Computed values

Crystal, Space group, System, Functional, Remark, Result
Li4AgInSn2, R-3m, -, TPSS, -, "near-Fermi-level density of states (DOS, window half-width ≈ 0.2 eV) 0.320 states/eV per atom"
Mg2HgZnO4, "P4/mmm, tetragonal", (100)-plane biaxial strain: +1%, DFT (r2SCAN), -, "near-Fermi-level density of states (DOS, window half-width ≈ 0.2 eV) 0.077 states/eV per atom; strain energy per atom 0.812 meV per atom; average in-plane stress (σ_xx + σ_yy)/2 (tensile > 0) 1.467 GPa"
TiSnSe2Te2, Pm, -, PBE+D3(BJ), doubtful, "near-Fermi-level density of states (DOS, window half-width ≈ 0.2 eV) 0.349 states/eV per atom"
ScGe2GaTe5, P3m1, "+2% biaxial strain in the (0001) plane, other dimensions held", rVV10, -, "near-Fermi-level density of states (DOS, window half-width ≈ 0.2 eV) 0.453 states/eV per atom; strain energy per atom 6.236 meV per atom; average in-plane stress (σ_xx + σ_yy)/2 (tensile > 0) 1.618 GPa"
NiCoSi2, "P4/mmm, tetragonal", -, BLYP, -, "near-Fermi-level density of states (DOS, window half-width ≈ 0.2 eV) 0.523 states/eV per atom; mean Fermi velocity ⟨v_F⟩ 4.242 10⁵ m/s"
GaVCGe, "P3m1, trigonal", -, DFT-PBEsol, -, "near-Fermi-level density of states (DOS, window half-width ≈ 0.2 eV) 0.601 states/eV per atom; DOS spin polarization near E_F -18.71 %; maximum site-projected spin moment 1.401 μ_B"
NbWSSe3, "P3m1, trigonal", (0001)-plane biaxial strain: +3%, optB86b-vdW, -, "near-Fermi-level density of states (DOS, window half-width ≈ 0.2 eV) 0.512 states/eV per atom"
Lu2Sc2Si3, "P-6m2, hexagonal", -, DFT-PBEsol, -, "near-Fermi-level density of states (DOS, window half-width ≈ 0.2 eV) 0.760 states/eV per atom"
ZrTi2PdSi4, "Pm, monoclinic", -, rSCAN, -, "near-Fermi-level density of states (DOS, window half-width ≈ 0.2 eV) 0.575 states/eV per atom"
In2AlNSb2, "I-4m2, tetragonal", (001)-plane biaxial strain: -2%, PBEsol+D3, -, "near-Fermi-level density of states (DOS, window half-width ≈ 0.2 eV) 0.333 states/eV per atom"
CoNiGe2, "Pmn21, orthorhombic", -, BLYP, -, "near-Fermi-level density of states (DOS, window half-width ≈ 0.2 eV) 0.448 states/eV per atom"
ordered Cd0.5Hg0.5Te, "P4/mmm, tetragonal", +1.5% axial strain along [001] at fixed cross-section, DFT (LDA), -, "near-Fermi-level density of states (DOS, window half-width ≈ 0.2 eV) 0.484 states/eV per atom; strain energy per atom 2.085 meV per atom; tension-positive uniaxial stress 1.636 GPa"
Sr2AlVO6, P4/mmm, -, DFT-PBE, -, "near-Fermi-level density of states (DOS, window half-width ≈ 0.2 eV) 0.085 states/eV per atom"
ordered GaSb0.75As0.25, "P-43m, cubic", uniaxial strain ∥ [001]: +2%, DFT (LDA), -, "near-Fermi-level density of states (DOS, window half-width ≈ 0.2 eV) 0.024 states/eV per atom; strain energy per atom 2.181 meV per atom; tension-positive uniaxial stress 1.360 GPa"
Co2CuPtAl4, "P1, triclinic", +1.6% axial strain along [001] at fixed cross-section, DFT (r2SCAN), -, "near-Fermi-level density of states (DOS, window half-width ≈ 0.2 eV) 0.651 states/eV per atom; strain energy per atom 2.723 meV per atom; tension-positive uniaxial stress 4.239 GPa"
GaIn2BAs4, "Cm, monoclinic", under an applied pressure of 4 GPa, DFT (r2SCAN), -, "near-Fermi-level density of states (DOS, window half-width ≈ 0.2 eV) 0.048 states/eV per atom"